## Ru2AlAs (P4/mmm)
r2SCAN results
Im ε_inter at ħω = 3 eV: 15
Im ε_inter at ħω = 5 eV: 9.3

## indium tin selenide (InSn4Se5) (Immm, orthorhombic)
r2SCAN+rVV10 results
Im ε_inter at ħω = 0.5 eV: 7.7
Im ε_inter at ħω = 0.75 eV: 39
Im ε_inter at ħω = 1 eV: 21
Im ε_inter at ħω = 1.25 eV: 21
Im ε_inter at ħω = 1.5 eV: 24
Im ε_inter at ħω = 2 eV: 30

## TaTe3 (P21/m)
r2SCAN+rVV10 results
Im ε_inter at ħω = 3 eV: 10
Im ε_inter at ħω = 5 eV: 11

## Nb6WMo5 intermetallic (Immm, orthorhombic)
r2SCAN results
Im ε_inter at ħω = 0.5 eV: 51
Im ε_inter at ħω = 0.75 eV: 32
Im ε_inter at ħω = 1 eV: 27
Im ε_inter at ħω = 1.25 eV: 28
Im ε_inter at ħω = 1.5 eV: 28
Im ε_inter at ħω = 2 eV: 19